Computed values

According to r2SCAN, the U-Ir-Pb compound UIrPb2 [#71] (remark: doubtful: it relaxed to a cell whose proportions differ from the given one's by over 8%) has a magnetization M of 0.70 μB/atom.
According to HSEsol, the Pt-Ni-Ga compound Pt4Ni4Ga [#139] has a magnetization M of 0.46 μB/atom.
According to WC, the Mn-Al-Sn compound MnAl6Sn2 [#189] has a magnetization M of 0.05 μB/atom.
At the r2SCAN level, CsEuTe2 (cesium europium telluride) [#194] (uniaxially strained by -1.2% along [0001]) shows a magnetization M of 1.50 μB/atom.
At the HSE06 level, the Y-Co-Hg compound Y5CoHg4 [#123] shows a magnetization M of 0.07 μB/atom.
According to r2SCAN, the Co-Pd compound CoPd7 [#139] has a magnetization M of 0.55 μB/atom.
According to PBEsol, the Co-Ni-In compound Co2NiIn [#123] has a magnetization M of 0.74 μB/atom.
According to LDA, CoPtAl2 [P21] (+1.5% uniaxial strain along [100]) has a magnetization M of 0.00 μB/atom.